Calculated properties

According to LDA, Sc3InGa2N6 (space group P3m1) has a calculated minimum direct energy gap of 1.498 eV.
At the PBE level, NbAg (space group Pmma) (remark: doubtful: it includes the strain energy of another functional's geometry) shows a formation energy from the elements of 0.28 eV atom⁻¹.
According to r2SCAN, Zr2Nb3C2N3 (space group R3m) (at p = 12 GPa) has a ΔV/V of -3.874 %.
At the HSE06 level, Sr3ZrTi2O9 (space group P-3m1) (shear strain of +2.25% between the [11-20] and [0001] directions) shows a calculated minimum direct energy gap of 3.962 eV.
According to SevenNet-0 (machine-learned potential), LiZn5O3F5 (space group R3m) has a bulk modulus of 94 GPa.
According to PBE, La2FeAlO6 (space group P4/mmm) (remark: doubtful) has a DOS spin polarization near EF of -80.14 % and a max. atomic spin moment ms of 1.149 Bohr magnetons.
At the PBE level, MgZnO2 (space group R3m) (remark: without LO-TO splitting) shows a highest-frequency Γ mode without LO–TO splitting of 530 cm^-1.
At the r2SCAN level, AlBAsSb (space group R3m) (+1.5% equibiaxial strain in (0001)) shows an average DOS within approximately ±0.2 eV of the Fermi level of 0.105 states/eV per atom, a strain energy of 3.280 meV/atom and an average in-plane normal stress (+ tensile, − compressive) of 1.735 GPa.
According to LDA, 4H-SiC (space group P6_3mc) (+0.75% equibiaxial strain in (0001)) has a unit-cell parameter a of 3.089 Å, a c of 10.02 Å, a ρ_calc of 3.216 g/cc, a nearest-neighbor distance averaged over all atoms of 1.886 Å, a minimum first-shell coordination distance d_min of C of 1.883 Å and a longest center-to-vertex distance in the C coordination polyhedron of 1.889 Å. Measurements on unstrained SiC (4H, P63mc) find a = 3.079, c = 10.073 Å and a density of 3.22 g/cm³ (298 K, from lattice parameters).
According to PBEsol, CdSnS2 (space group P3m1) has a ρ_calc of 4.369 g/cc, a nearest-neighbor distance averaged over all atoms of 2.595 Å, a unit-cell parameter a of 4.105 Å, a c of 15.38 Å and an average Sn-site bond length (4 nearest neighbors) of 2.781 Å.
At the revTPSS level, Cu2NiPbS4 (space group I-4) (-0.8% uniaxial strain along [001]) shows an atomic volume of 19.6 Å^3/atom.
According to HSE06+D3(BJ), Se (space group Pbam) has a calculated energy band gap of 0.00 eV. As measured, Se (P3121) has a band gap of 1.8 eV (298 K).
According to PET-MAD-S 1.6 (machine-learned potential), TaHf2Si3C6 (space group P3m1) (remark: without LO-TO splitting) has a highest-frequency Γ mode without LO–TO splitting of 851 cm^-1.
At the HSE06@PBE level, SrPbZr2O6 (space group P4/mmm) (in the SrCaZr2O6 lattice) shows a calculated energy band gap of 4.55 eV.
At the PBEsol level, Ge7Si5 (space group P3m1) (+1.5% biaxial strain in the (10-10) plane) shows an atomic volume of 22.2 Å^3/atom.
At the PBEsol level, Ga3PAs2 (space group Cc) shows a calculated energy band gap of 0.87 eV.